W2V2S5Te3 in Cm
functional: PBE+D3(BJ)
electronic density of states near the Fermi level (within about 0.4 eV): 0.472 states/eV per atom